{"formula": "Al3P2As", "sg": "P3m1", "case": "-2.4% biaxial strain in the (0001) plane, other dimensions held", "xc": "HSE06@PBE", "theoretical smallest direct gap [eV]": 3.188}
{"formula": "ordered Hf0.5Ti0.5O2", "sg": "I41md, tetragonal", "case": "under biaxial strain of +1.5% in the (001) plane", "xc": "DFT (PBEsol)", "theoretical smallest direct gap [eV]": 2.548}
{"formula": "CdHgZnTe3", "sg": "Imm2", "xc": "DFT (PBEsol)", "theoretical smallest direct gap [eV]": 0.213}
{"formula": "BaPbTi2O6", "sg": "P4/mmm, tetragonal", "xc": "RPBE", "theoretical smallest direct gap [eV]": 1.869}
{"formula": "BaSrZr2O6", "sg": "P4/mmm, tetragonal", "case": "under 12 GPa pressure", "xc": "GW (G0W0@PBE)", "theoretical smallest direct gap [eV]": 5.053}
{"formula": "matlockite-type BaFCl", "case": "under 1.5 GPa pressure", "xc": "DFT (PBE)", "theoretical smallest direct gap [eV]": 5.403}
{"formula": "ordered In0.75Ga0.25N", "sg": "P3m1, trigonal", "case": "+0.8% [0001] uniaxial strain", "xc": "hybrid DFT (HSE06)", "theoretical smallest direct gap [eV]": 0.801}
{"formula": "PbSnO2", "sg": "Pma2, orthorhombic", "case": "under biaxial strain of +1% in the (001) plane", "xc": "PBE0@PBE", "remark": "doubtful: the k-points may have missed a band edge, or a crossing of bands", "theoretical smallest direct gap [eV]": 3.464}